Simulation summary

With SevenNet-0 (machine-learned potential), we obtain for Ni5AuZn6 in #47 (+1% biaxial strain in the (100) plane) (remark: doubtful: it relaxed to a cell whose proportions differ from the given one's by over 8%) a strain energy per atom of 0.120 meV/atom and an average in-plane stress (σ_xx + σ_yy)/2 (tensile > 0) of 0.126 GPa.
Calculations on ordered Sn0.2Si0.3Ge0.5 in #160 (-0.75% uniaxial strain along [0001]) with PET-OMAD-S (machine-learned potential) yield a strain energy per atom of 0.410 meV/atom and a uniaxial normal stress (compression negative) of -0.744 GPa.
Calculations on Ga5Al2P2As5 in R3m (+3% uniaxial strain along [1-100], other dimensions held) with GFN1-xTB (tight binding) yield a strain energy per atom of 6.694 meV/atom and a uniaxial normal stress (compression negative) of 3.040 GPa.
With r2SCAN, we obtain for ordered AuIn0.5Ga0.5O2 in #12 (-3% uniaxial strain along [001]) a strain energy per atom of 6.609 meV/atom and a uniaxial normal stress (compression negative) of -5.268 GPa.